Simulation summary

amorphous gallium zinc oxide with an atomic Ga:Zn ratio of 5:1, Ga atom (bonded to 4 O and 1 H; to 4 O without the defect; 1.75 Å from the defect) at interstitial H (charge -1; as H on metal; nearest metals Zn at 1.6 Å, Ga at 1.7 Å, Ga at 3.0 Å, Ga at 3.1 Å and Ga at 3.6 Å)
functional: HSE06 on r2SCAN geometries
remark: such values missed their lab check; a learned potential made the glass; usually not the lowest form at this charge
gallium-71 quadrupolar coupling C_Q: -24.0 MHz

amorphous In-Ga oxide (In:Ga = 1:5), Ga atom (bonded to 5 O at 1.88 to 1.98 Å) (the higher in coupling of 2 such), defect-free, quenched sample 7
functional: LAK on r2SCAN geometries
remark: such values missed their lab check; a learned potential made the glass
gallium-71 quadrupolar coupling C_Q: 19.0 MHz

amorphous Ga-Zn oxide (Ga:Zn = 2:1), Ga atom (neighbours O at 1.90, 1.91, 1.98 and 1.98 Å; H at 1.59 Å; nearest metal Ga at 2.89 Å; 1.59 Å from the defect) at interstitial H (charge -1; as H on metal; nearest metals Ga at 1.6 Å, Ga at 2.5 Å, Zn at 2.6 Å, Ga at 2.9 Å and Ga at 3.1 Å)
functional: HSE06 on r2SCAN geometries
remark: such values missed their lab check; a learned potential made the glass; usually not the lowest form at this charge
gallium-71 quadrupolar coupling C_Q: -22.6 MHz
quadrupolar asymmetry parameter ηQ: 0.59

amorphous Ga₂O₃ (a-Ga₂O₃), Ga atom (bonded to 6 O at 1.92 to 2.16 Å), defect-free, quenched sample 5
functional: LAK on r2SCAN geometries
remark: such values missed their lab check; a learned potential made the glass
gallium-71 quadrupolar coupling C_Q: 13.8 MHz